triclinic LaSc(BO$_{3}$)$_{2}$(112) surface (space group P$\bar{1}$) (against: SiC) was studied in band alignment (HSE06, as a correction to r²SCAN) (remark: about 1.0 eV more on a face of like energy), where its HSE06 barrier height min(Φ$_{e}$, Φ$_{h}$) from SiC (cubic) for the most stable surface orientation equals 1.20 eV.
Within band alignment (HSE06, as a correction to r²SCAN), monoclinic CaAlTaO$_{5}$(110) surface (space group P2$_{1}$/c) (against: SiC) is found to have a HSE06 barrier height min(Φ$_{e}$, Φ$_{h}$) from SiC (cubic) for the most stable surface orientation of 1.16 eV.